KVO(PO4) (space group Pna21) by HSE06 -> calculated VBM–CBM gap 2.86 eV
LaIrSnH2 (space group P63/mmc) by HSE06 -> calculated VBM–CBM gap 0.00 eV
Bi2MgCoO6 (space group P21/c) by HSE06 -> calculated VBM–CBM gap 0.00 eV
hexagonal LaNiP (space group #187) by HSE06 -> calculated VBM–CBM gap 0.00 eV
monoclinic Sr$_{2}$ScZrO$_{6}$ (space group #12) by r2SCAN -> calculated VBM–CBM gap 0.00 eV
monoclinic RaMn$_{2}$O$_{4}$ (space group #11) by HSE06 -> calculated VBM–CBM gap 3.16 eV
monoclinic CaNiP4O12 (space group C2/c, #15) by HSE06 -> calculated VBM–CBM gap 6.11 eV
monoclinic CsCu$_{2}$TcI$_{8}$ (space group #12) by r2SCAN+U+rVV10 -> calculated VBM–CBM gap 0.14 eV
La3CI5 (space group P-1) by HSE06 -> calculated VBM–CBM gap 0.55 eV
C12H18F4O6 (space group P21212) by HSE06 -> calculated VBM–CBM gap 7.04 eV
trigonal CsYZnBr$_{6}$ (space group #149) by HSE06 -> calculated VBM–CBM gap 4.69 eV
orthorhombic Mn$_{2}$Ru (space group #63) by r2SCAN -> calculated VBM–CBM gap 0.00 eV